Within DFT-HSE06, TlPuSe2 (P63/mmc) is found to have a calculated VBM–CBM gap of 1.7 eV.
SSb$_{3}$Y$_{4}$ (Cmmm) was studied in r2SCAN+rVV10, where its calculated VBM–CBM gap equals 0.0 eV.
F$_{3}$GeK (P2$_{1}$/m) was studied in DFT-HSE06, where its calculated VBM–CBM gap equals 4.8 eV.
GaH2Br5 (P1) was studied in DFT-HSE06, where its calculated VBM–CBM gap equals 4.7 eV.